| crystal | symmetry | system | method | remark | result |
|---|---|---|---|---|---|
| bcc Nb(110) / bcc W(110) junction | - | listed from the bottom up, strained by up to 2.1%, close-packed rows parallel | DFT-r2SCAN | this method missed its lab check; an idealized interface | W$_{ad}$ of the Nb/W interface with Nb below 6.06 J m-2 |
| Na–Pb pair (neutral atoms, isolated) | - | lowest electronic state found, spin-unrestricted | scalar-relativistic r2SCAN | - | ⟨S²⟩(R = 0.6 Å) 0.76; ⟨S²⟩(R = 0.7 Å) 0.76; ⟨S²⟩(R = 0.8 Å) 0.76; ⟨S²⟩(R = 0.9 Å) 0.75; ⟨S²⟩(R = 1 Å) 0.76; ⟨S²⟩(R = 1.1 Å) 3.75 |
| amorphous In-Zn oxide (In:Zn = 1:1) | - | Zn atom (bonded to 5 O at 1.93 to 2.48 Å), defect-free, quenched sample 3 | DFT-r2SCAN | such values missed their lab check; a learned potential made the glass | C_Q(⁶⁷Zn) -22.3 MHz; electric field gradient asymmetry parameter 0.24 |
| amorphous oxide of In and Zn in the atomic ratio 1:3 | - | O atom (bonded to 2 In and 1 Zn; to 2 In and 2 Zn without the defect; 2.22 Å from the defect) at an O vacancy (charge +2; the missing O was bonded to 3 In and 1 Zn; nearest metals In at 2.0 Å, In at 2.2 Å, In at 2.6 Å, Zn at 2.8 Å and Zn at 2.9 Å) | DFT-r2SCAN | not checked against measurements; a learned potential made the glass; includes a lasting rearrangement of the glass; without the cell's charged background, about 0.2 eV higher per unit of positive charge; with the core hole its sign may differ | initial-state chemical shift of the O 1s binding energy from its mean in the defect-free film 0.00 eV; ΔE$_B$(O 1s, initial state) with respect to the same site in the defect-free cell -0.17 eV |
| gas-phase ligand-exchange reaction SiCl$_4$ + Zn(C$_2$H$_5$)$_2$ → SiCl$_3$CH$_2$CH$_3$ + Zn(C$_2$H$_5$)Cl | - | - | r2SCAN-D4//ωB97X-D3(BJ) | not checked against measurements | ΔH‡(298 K) relative to separated reactants on the singlet surface 84.3 kJ mol⁻¹ |
| monoclinic HfO$_2$ | #14 | B$_\text{i}$, charge -1, atom: Hf with 7 O at 2.12 to 2.27 Å and 1 B at 2.31 Å, 2.3 Å from the defect | r2SCAN ΔSCF | such values missed their lab check, which had only other elements; the frozen core may make Hf's shifts 10 to 20% too large; less sure, as charge may have moved towards the hole | binding-energy shift of the Hf 4f photoemission peak from its position in the defect-free material -1.17 eV; final-state term of the Hf 4f CLS (referenced to the defect-free bulk) -0.47 eV |
| interstitial H near the interface of pseudomorphic Al0.25Ga0.75N on GaN(0001) | - | 0.1 Å into the Al0.25Ga0.75N from interface 2, the N face, (000-1), of GaN against Al0.25Ga0.75N, bonded to 1 Ga + 1 N at charge +1, bonded to 1 Al + 2 Ga at charge -1 | DFT-HSE06 | one site in one model; shallow levels aren't counted | stable charge state at the VBM of GaN 1 e; stable charge state at the CBM of GaN -1 e |
| Fe | #229 | vacancy-trapped nitrogen, ferromagnetic, N next to 5 Fe, including the vacancy's formation, N taken from N2 gas | r2SCAN on rescaled RPBE geometries | not checked against measurements; this functional tends to overestimate metals' moments | solution energy without ZPE correction 1.38 eV; ZPE-corrected solution energy (ZPE from RPBE) 1.39 eV |
| peroxo species hosting self-trapped holes (charge state +2) in amorphous In-Ga-Zn-O (cation composition 1:1:2) | - | on atoms within a few Å of an O site at the top of the valence band, originally bonded to Zn at 1.82 Å, Zn at 1.91 Å, In at 2.14 Å | HISS | a learned potential made the glass; not checked against measurements, and a related check on crystals missed; one site in one model | trap depth E$_c$ − E$_t$ (0/2+) 2.27 eV; trap level E$_t$ − E$_v$ (0/2+) 1.07 eV |
| porous organosilicate glass (SiCOH) with two methyl groups to three Si (modelled as Si27C18O45H54) | - | reaction Si-CH3 + HCl → Si-Cl + CH4 of one molecule with one Si-CH3 bond, at one 1.84 Å bond picked for a low product, with the attacked Si bonded to 3 O and 1 C, and the leaving C to 3 H and 1 Si at angles of 110°, 111° and 111° to the bond | r2SCAN+rVV10 | the glass is a bond-switching model | zero-point shift in the energy of the molecular precursor state at the bond (free gas and empty glass as reference) 0.05 eV; zero-point energy correction to the transition-state energy relative to the free gas and the empty glass 0.06 eV; ZPE correction to the reaction energy (relative to the free gas and the empty glass, by-product removed to the gas phase) 0.08 eV |
| fluorine transfer from adsorbed TaF$_4$ to the N-terminated ε-TaN(10-11) surface to form adsorbed TaF$_3$ | - | - | r2SCAN+rVV10//rev-vdW-DF2 | this method puts whole depositions too far uphill | Δ$_r$E for separately adsorbed species -0.58 eV |
| tungstenite (WS$_2$) | #194 | Er$_\text{W}$ | r2SCAN+rVV10 with HSE06 band edges | this method missed its lab check | q$_{max}$ (stable charge states) 0.00 e |
| aqueous acid–base equilibrium [Hf(HO$_2$)(OH)$_3$(H$_2$O)$_2$] ⇌ H⁺ + [Hf(O$_2$)(OH)$_3$(H$_2$O)$_2$]⁻ | - | ligand, in any protonation state: peroxide | PBE0-D3(BJ)/SMD//B3LYP-D4 with 12 explicit outer waters | the same calculation in ωB97M-V/SMD missed its lab check; the method's mean absolute error on like measurements is 2.2 log units | acidity constant pK_a at 25 °C 4.8 |
| low-density amorphous InGaZnO$_4$ (5.24 g/cm³) | - | Zn atom (bonded to 4 O; 2.52 Å from the defect) at interstitial H (charge -1; as a hydroxyl; nearest metals Ga at 2.4 Å, Zn at 2.5 Å, Ga at 3.1 Å, Ga at 3.6 Å and Zn at 3.6 Å) | DFT-r2SCAN | such values missed their lab check; a learned potential made the glass; it may ionize in a larger cell; metals trap two of the electrons, and in HSE06 such forms are almost never as stable as charge +1; includes a lasting rearrangement of the glass | C_Q(⁶⁷Zn) 20.2 MHz; electric field gradient asymmetry parameter 0.72 |
| AlN | #216 | (110) antiphase boundary, after sliding sideways from the ideal structure, repeated every 30 Å | DFT-r2SCAN | not checked against measurements | calculated band gap reduction 3.109 eV; valence band edge shift with respect to the perfect crystal 2.571 eV; ΔE$_c$ relative to the perfect crystal (positive = higher in energy) -0.538 eV |
| the gas-phase reaction SeI2 → SeI + I | - | - | ωB97M(2)//PBE0-D3(BJ) | spin-orbit coupling is treated only roughly | bond-breaking enthalpy at 298 K 147.0 kJ mol⁻¹ |
| wurtzite-structure AlN containing 4.17 at.% gallium and 4.17 at.% lanthanum relative to total cations | - | stress-free, one quasi-random Al44Ga2La2N48 cell, single domain | DFT-HSE06 | not checked against measurements | elastic stiffness C$_{11}$ 364 GPa; elastic stiffness C$_{12}$ 138 GPa; elastic stiffness C$_{13}$ 110 GPa; elastic stiffness C$_{33}$ 359 GPa; elastic stiffness C$_{44}$ 107 GPa |
| Ba$_3$Zr$_2$O$_7$ in the Ruddlesden-Popper structure | - | (001) film at 0% biaxial strain, space group Cmcm, the ideal Ruddlesden-Popper cell's axes a ≤ b, single domain at 0 K and fixed strain | DFT-PBEsol | not checked against measurements; functionals give different space groups | smallest principal component of the static permittivity tensor 25.7; intermediate principal static dielectric constant 48.4; ε$_{static}$ (largest eigenvalue) 57.4 |
| amorphous Si3N4 with 4.3 NH2 and 4.3 NH per nm² | - | bis(ethylcyclopentadienyl)ruthenium adsorbed on a full inhibitor layer of butanoic acid (bound by nPrCOOH + NH2* → C4H7O2* + NH3; 4.3 per nm²), less one molecule per cell,, 1.16 nm² cell | optB88-vdW//r2SCAN+rVV10 | not checked against measurements; one patch of a glass that a learned potential made; the slab has a lower form | molecular ΔE$_{ads}$ (negative for binding) -1.01 eV |
| the fcc Ir(111) / 12.1 F atoms per nm² / fcc Ir(111) junction | - | listed from the bottom up, close-packed rows parallel, the two leads twinned | DFT-r2SCAN | an idealized interface | mean Bader net charge q of the F atoms in the interfacial layer -0.63 e; min. F-Ir interatomic distance, d$_{min}$ 2.07 Å |
| reaction Ru(CH3C(CH)C(CH2)CH3)(CO)3* → Ru(CO)3* + CH3C(CH)C(CH2)CH3* on Ru/Si-terminated CsCl-type RuSi(110) | - | - | rev-vdW-DF2 | the barrier may be too low, as DFT didn't follow the whole path | d$_{TS}$(Ru-C), breaking bond 2.86 Å; abs(ν$_{imag}$) at the TS, rigid slab 38 1/cm; Q$_{ads}$^TS (Bader, net) -0.95 e; zero-point energy correction to the forward activation energy -0.01 eV |
| amorphous SiO2 with 4.1 OH per nm² | - | reaction O-H* + Hf(OiPr)4 → O-Hf(OiPr)3* + iPrOH (Hf(OiPr)4 = tetraisopropoxohafnium) at a full inhibitor layer of (dimethylamino)trimethylsilane (bound by SiMe3(NMe2) + H* → SiC3H9* + C2H7N; 2.8 per nm²), 1.45 nm² cell, gas at 10 Pa | transition-state theory on r2SCAN+rVV10 | not checked against measurements; one patch of a glass that a learned potential made; the slab has a lower form; with estimated vibrations | log₁₀ of the net reaction rate per surface site (s⁻¹) at 150 °C, side reactions ignored -10.7; log₁₀ of the net reaction rate per surface site (s⁻¹) at 250 °C, side reactions ignored -9.9; log₁₀ of the net reaction rate per surface site (s⁻¹) at 350 °C, side reactions ignored -9.3 |
| clean TiN (100) facet | - | reaction [C2H5O]* + Ru(PhEt)(Et-chd) → [C2H5O]Ru(PhEt)* + Et-chd (Ru(PhEt)(Et-chd) = (1-ethyl-1,4-cyclohexadiene)(ethylbenzene)ruthenium) at a full inhibitor layer of ethanol (bound by EtOH → C2H5O* + ½ H2; 6.7 per nm²), 1.78 nm² cell | optB88-vdW//r2SCAN+rVV10 | not checked against measurements; from a constrained structure, not a true saddle; its electronic state is in doubt | transition-state energy relative to the adsorbed state 5.95 eV |
| dissociation of adsorbed Al(CH$_3$)$_2$ClF into adsorbed Al(CH$_3$)ClF and CH$_3$ on the Al-terminated RuAl(100) surface | - | - | rev-vdW-DF2 | - | d$_{TS}$(Al-C), breaking bond 3.59 Å; abs(ν$_{imag}$) at the TS, rigid slab 197 1/cm; Q$_{ads}$^TS (Bader, net) -1.22 e; zero-point energy correction to the forward activation energy -0.03 eV |